DFT results

tetragonal MgBeSn2As4 (space group I-4, No. 82); HSE12s (remark: doubtful); me* 0.11 m0
tetragonal YLuV2Se8 (space group I-4, No. 82); r²SCAN; me* 1.27 m0
Zn3CdP8 (space group P1); GGA-PBEsol; me* 0.52 m0
MgZrIrIn (space group F-43m); GGA-PBEsol; me* 1.05 m0
trigonal Ag2ZrF6 (space group P-31m, No. 162); LDA; me* 0.62 m0
rhombohedral GaBP2 (space group R3m, No. 160); HLE17; me* 0.37 m0
cubic PbTiF6 (space group Fm-3m, No. 225); LDA; me* 3.48 m0
hexagonal RbZnP (space group P6_3/mmc, No. 194); GGA-PBEsol; me* 0.14 m0
Ca2PbWO6 (space group C2/m); GGA-PBEsol; me* 0.46 m0
cubic Fr2KYCl6 (space group Fm-3m, No. 225); LDA+SOC; me* 0.35 m0
tetragonal copper indium selenide (space group I-42m, No. 121); r²SCAN+D4; me* 0.26 m0 [lab value: CuInSe2 (I-42d): electron mass = 0.09 m_e (n-type)]
rhombohedral CdTiN2 (space group R-3m, No. 166); MVS; me* 1.16 m0